Within DFT-r2SCAN, Ti2GaN MAX phase is found to have an ω_max of 615 cm-1, an average phonon frequency of 316 cm-1, a TD derived from the average phonon frequency of 607 K, a widest gap in the phonon density of states of 157 cm-1, a vibrational zero-point energy of 58.8 meV/atom and an isochoric specific heat capacity (298 K) of 0.449 J g⁻¹ K⁻¹. Ta5AuS (F-43m) was studied in DFT-r2SCAN, where its ω_max equals 341 cm-1, its average phonon frequency equals 155 cm-1, its TD derived from the average phonon frequency equals 297 K, its widest gap in the phonon density of states equals 66 cm-1, its vibrational zero-point energy equals 28.8 meV/atom and its isochoric specific heat capacity (298 K) equals 0.146 J g⁻¹ K⁻¹.